Computed values

Formula & System & Theory & Remark & Mean reaction energy, ΔE$_{rxn}$, per molecule [eV] & Reaction energy of re-inserting the least stable molecule into the layer [eV] \\
\hline
Co native oxide surface model: wurtzite CoO(0001), 5.7 OH/nm², all bridging & full inhibitor layer of butanethiol (bound by BuSH + OH* → C4H9S* + H2O), in-plane cell area 1.40 nm², areal density of 5.7 molecules/nm² & rev-vdW-DF2//r2SCAN+rVV10 & r2SCAN+rVV10 missed its lab check on layers' densities and losses; this method nearly closes the oxide's gap & -0.99 & -1.03 \\